compound	symmetry	theory	remark	relative energy vs. P2/c ordering [meV atom⁻¹]
monoclinic Nb$_2$AlGa	No. 15	LDA	doubtful: it includes the strain energy of another functional's geometry	2.341
orthorhombic InNbO$_4$	No. 18	BEEF-vdW	doubtful: it includes the strain energy of another functional's geometry	85.84